Cd substituting for Li in Li2O (R-3m) (under +1.6% of biaxial strain in the (111) plane, 1 in 16) was studied in DFT (PBEsol) (remark: doubtful: the moment doesn't fit the electron count, so bands are partly filled on this k-mesh), where its net spin moment of the cell equals 0.532 μB and its largest spin moment on one atom equals 0.086 μB. A (110)-oriented surface of Co2PdNi (No. 47) (8.3 Å thick) was studied in r2SCAN meta-GGA, where its density of states within about 0.2 eV of the Fermi level equals 0.853 states/eV per atom, its spin polarisation near the Fermi level equals -72.77 % and its largest spin moment on one atom equals 2.044 μB. Within DFT-LDA, Nb substituting for Zr (Nb_{Zr}) in zirconium oxide (No. 68) ((110)-oriented, in-plane biaxial strain of +2%, 1 of 8 sites doped) (remark: doubtful: it includes the strain energy of another functional's geometry) is found to have a substitution energy of 3.55 eV. Within rev-vdW-DF2, a (11-20)-oriented surface of HfNbC2 (No. 166) (4.8 Å thick) is found to have a density of states within about 0.2 eV of the Fermi level of 0.580 states/eV per atom. A neutral Be monovacancy (V_{Be}) in wurtzite beryllium monoxide (biaxially strained by +2.4% in the (0001) plane, supercell of 36 atoms, beryllium-rich) was studied in PW91 (remark: doubtful: it includes the strain energy of another functional's geometry), where its formation energy equals 8.48 eV. Within vdW-DF2, a neutral Cd vacancy in CdZnO2 (P3m1) (36-atom cell) is found to have a net spin moment of the cell of 2 μB and a largest spin moment on one atom of 0.360 μB. The (110) surface of Fe3C2 (I4/mmm) (6.0 Å film) was studied in DFT (PBE), where its surface energy equals 0.71 J/m². ordered AlAs0.25P0.75 (No. 215) was studied in LAK, where its mean electron effective mass equals 0.32 electron masses. Within PET-MAD-S 1.6 (machine-learned potential), MgZnSe2 (P3m1) is found to have a formation energy of -1.15 eV per atom. Within PBEsol+D3, an ultrathin sheet of ordered AlSe0.5S0.5 (No. 160) (4-layer-thick film) (remark: doubtful) is found to have an ionization potential of 5.53 eV. Within DFT (PBE), ordered Ga0.4Al0.6P0.6As0.4 (No. 44) (remark: doubtful) is found to have a mean electron effective mass of 0.38 electron masses. Within DFT (PBE), the (0001) surface of A-type Lu2O3 (P-3m1) (5.7 Å film) (remark: doubtful: it includes the strain energy of another functional's geometry) is found to have a surface energy of 0.61 J/m². Bi2Sb2Se3Te3 (C2/m) was studied in DFT (PBEsol), where its lattice constant a equals 19.96 Å, its lattice constant b equals 4.199 Å, its lattice constant c equals 7.241 Å, its density equals 7.058 g/cm³, its mean distance to the nearest neighbour equals 2.890 Å and its β of the conventional cell equals 96.53 °. A (110)-oriented surface of beta-zirconium monosilicide (10.5 Å thick) was studied in DFT-LDA, where its density of states within about 0.2 eV of the Fermi level equals 0.710 states/eV per atom. Within DFT (PBEsol), PdPtGeSi (No. 31) is found to have a formation energy of -0.61 eV per atom. Within r2SCAN+D3(BJ)-ATM, the (11-20) surface of Ga2AlP2As (P3m1) (7.9 Å film) (remark: doubtful: it includes the strain energy of another functional's geometry) is found to have a surface energy of 0.98 J/m².